triclinic C₁₀H₁₃NaO₉ (space group P1̄, triclinic) by r2SCAN+rVV10 → bulk modulus 17 GPa
rhombohedral F6 Hf1 Mg1 (space group R3̄, rhombohedral) by r2SCAN meta-GGA → bulk modulus 12 GPa